SnGeSeTe(11-20) (space group R3m, rhombohedral), 4.2 Å film / DFT (PBEsol) / calculated band gap: 0.76 eV